Hf5Ti3Zn2 [Amm2] by PET-MAD-S 1.6 (machine-learned potential) -> shear modulus (Hill average) 31.44 GPa, Young's modulus (Hill average) 85.02 GPa, highest zone-centre vibration of the computed cell 215.2 cm⁻¹, energy of mixing from Ti4Zn and Hf4Zn in the I4/mmm structure 32.54 meV/atom, Poisson's ratio (Hill average) 0.352, longitudinal speed of sound in a polycrystal 3.696 km/s
Ba2BiNbO6 [R3], neutral niobium antisite on the barium site (Nb_{Ba}) (site 1 of 2), relative to the pure elements, supercell of 30 atoms by MACE-MPA-0 (machine-learned potential) (remark: doubtful: the cells may differ in a second way, such as a distortion that only some of them made, so their differences needn't come from the stated change) -> formation energy 2.53 eV
Ti2Ir6B [P4/mmm] by r2SCAN+SOC -> density of states within about 0.4 eV of the Fermi level 0.366 states/eV per atom
Hf2RuRh [P4/mmm], (110) face, 9.1 Å slab by vdW-DF3-opt2 -> work function 4.47 eV
CrSbSe3 [Pnma], mercury atom occupying an antimony lattice site (Hg_{Sb}), 1/8 substitution by rMS-RPBEl -> net spin moment of the cell 23 μB, largest spin moment on one atom 3.105 μB
In2Ga5Sb7 [R3m], neutral gallium vacancy (V_{Ga}) (site 4 of 5), relative to the pure elements, supercell of 42 atoms by HSE06 hybrid DFT (remark: doubtful: it includes the strain energy of another functional's geometry) -> formation energy 3.02 eV
ScZnIn [P-62m] by MS1 -> density of states within about 0.2 eV of the Fermi level 0.650 states/eV per atom
Hf5VRu4 [P4/mmm] by HSE06 hybrid DFT (remark: not the ground state; doubtful) -> density of states within about 0.2 eV of the Fermi level 0.443 states/eV per atom